DFT results

According to scalar-relativistic r²SCAN, the isolated neutral Rh–La diatomic system (b = 0 trajectory on the lowest electronic state found, as a function of relative translational energy) (remark: not checked against measurements) has a distance of closest approach at 300 eV of 0.966 Å, a distance of closest approach at 1000 eV of 0.718 Å and a distance of closest approach at 3000 eV of 0.521 Å.
According to PBE0-D3(BJ)//ωB97X-D3(BJ), the gas-phase ion-pair formation e⁻ + HfCl3(NEtMe) → HfCl2(NEtMe)⁺ (rearranged) + Cl⁻ + e⁻ (remark: not checked against measurements) has a thermochemical threshold at 0 K of 8.14 eV.
According to r²SCAN on r²SCAN+rVV10 geometries, an O atom (in a molecule with no bond to the surface; bonded to C; one of 3 alike) of intact adsorbed tricarbonyl(1,3-cyclohexadiene)ruthenium on non-crystalline SiO2 carrying 4.1 OH per nm² of surface (coverage 0.69 × 10¹⁴ cm⁻²) (remark: one small patch, and a learned potential made the glass; the surface is metastable, as it has a lower form) has a ground-state QTAIM charge of O of -1.16 e, a Q_Bader of O (final state, incl. core-hole charge) of -0.69 e, a gain in QTAIM electron population of the adsorbate due to the core hole (exaggerates the charge transfer) of 0.05 and a spread of the O 1s initial-state shifts across like atoms (highest minus lowest) of 0.35 eV.
At the r²SCAN-D4/SMD//B3LYP-D4 with 12 explicit outer waters level, the aqueous half-reaction [Cu(NH2OH)2(H2O)4]²⁺ + e⁻ ⇌ [Cu(NH2OH)2]⁺ + 4 H2O (ligand, in any protonation state: hydroxylamine) (remark: the method's mean absolute error on like measurements is 0.30 V) shows a standard redox potential (vs. SHE) of 0.11 V.
According to r²SCAN+rVV10, perovskite PbTiO3 ((001) film at -3% biaxial strain, space group P4mm) (remark: not checked against measurements; functionals give different forms of the perovskite cell) has a strain energy relative to the unstrained cell of 0.4 meV per formula unit and a mean in-plane stress σ_∥ (tension positive) of -0.3 GPa.
According to PBEsol + Boltzmann transport, Al-terminated D022 Al3Ta(001) with a flat, clean surface (p(1×1) cell) (remark: the same calculation in r2SCAN missed its lab check on pure metals) has a drift-momentum loss fraction 1 − p on electron scattering (specular = 0) of 0.028, a resistivity increase due to surface scattering times film thickness, per surface, for thick films of 2.65 μΩ cm nm, a pre-relaxation diffuseness 1 - p of electron scattering (0 if perfectly specular) of 0.015 and a (ρ − ρ_bulk)·d per surface of a thick film in the fully diffuse limit of 92.87 μΩ cm nm.
At the r²SCAN + a Boltzmann size-effect model level, Ni2Ga3 (P-3m1) ((0001) top surface, current in that plane and perpendicular to [11-20], single crystal with fully diffuse surfaces) (remark: not checked against measurements; its bulk resistivity comes from a calculation that missed its lab check) shows a 295 K resistivity of a square nanowire, 5 nm × 5 nm cross-section of 25.8 micro-ohm cm, a 295 K resistivity of a square nanowire, 10 nm × 10 nm cross-section of 16.0 micro-ohm cm and a 295 K resistivity of a square nanowire, 20 nm × 20 nm cross-section of 11.0 micro-ohm cm.
At the a collision-limit estimate on r²SCAN-D4//PBE0-D3(BJ) level, the gas-phase reaction AlMe3(OMe2) → AlMe3 + Me2O (remark: not checked against measurements) shows a log10 k_∞ (s⁻¹), upper bound, 200 °C of 9.1, a log10 k_∞ (s⁻¹), upper bound, 300 °C of 10.6 and a log10 k_∞ (s⁻¹), upper bound, 400 °C of 11.6.
At the r²SCAN on r²SCAN+rVV10 geometries level, a C atom (in C7H6O; bonded to 3 C) of reacted benzaldehyde (inserted into a surface Si-N bond) on amorphous Si3N4 bearing 4.3 NH2 groups and 4.3 NH groups per square nanometer (coverage 0.86 × 10¹⁴ cm⁻²) (remark: one small patch, and a learned potential made the glass; the surface is metastable, as it has a lower form; other products may be lower) shows a ground-state QTAIM charge of C of 0.00 e, a Q_Bader of C (final state, incl. core-hole charge) of -1.21 e and a gain in QTAIM electron population of the adsorbate due to the core hole (exaggerates the charge transfer) of 0.19.
At the ωB97M(2)//PBE0-D3(BJ) level, the gas-phase reaction TeMeF → TeMe + F (remark: spin-orbit coupling is treated only roughly) shows a DH_298 (bond dissociation enthalpy) of 347.8 kJ mol⁻¹.
At the r²SCAN level, the 9 O atoms (those within 4 Å of the defect) at interstitial H (charge -1; as H on metal; nearest metals Zn at 1.6 Å, Zn at 1.8 Å, Zn at 3.3 Å, Ga at 3.4 Å and Ga at 3.7 Å) in InGaZnO4 (amorphous, low density, 5.24 g/cm³) (remark: not checked against measurements; a learned potential made the glass; usually not the lowest form at this charge; without the cell's charged background, about 0.2 eV higher per unit of positive charge) shows an initial-state ⟨E_B(defect) − E_B(no defect)⟩ for the O 1s level of the same atoms of -0.01 eV.
At the RPBE//rev-vdW-DF2 level, the reaction NH3* → NH2* + H* on Al-terminated θ-CuAl2(001) shows a barrier height from the adsorbed reactant to the transition state of 0.97 eV and a transition-state energy relative to the gas-phase reactant of 0.38 eV.